DFT (r2SCAN) predicts that SrRh2O4 (Pnma) has a rhodium 4d occupation number per atom of 7.3, an occupied Rh 4d band center relative to the valence band maximum of -2.68 eV, an oxygen 2p occupation number per atom of 5.0 and an occupied O 2p band center relative to the valence band maximum of -4.56 eV.
DFT (r2SCAN) predicts that NiGe2 (nickel digermanide) (Cmce) has a nickel 3d occupation number per atom of 8.9, an EF-referenced center of mass of the occupied Ni 3d partial DOS of -2.66 eV, a germanium 4s occupation number per atom of 1.5, an EF-referenced center of mass of the occupied Ge 4s partial DOS of -8.86 eV, a germanium 4p occupation number per atom of 2.7 and an EF-referenced center of mass of the occupied Ge 4p partial DOS of -4.50 eV.
r²SCAN+rVV10 predicts that GaPSe2S2 (C2) has a sulfur 3p occupation number per atom of 4.5 and an occupied S 3p band center relative to the valence band maximum of -2.83 eV.
DFT (r2SCAN) predicts that BaCrRuP2 (I-4m2) has a barium 5p occupation number per atom of 6.0, an EF-referenced center of mass of the occupied Ba 5p partial DOS of -13.96 eV, a chromium 3d occupation number per atom of 5.2, an EF-referenced center of mass of the occupied Cr 3d partial DOS of -2.30 eV, a ruthenium 4d occupation number per atom of 7.5 and an EF-referenced center of mass of the occupied Ru 4d partial DOS of -2.92 eV.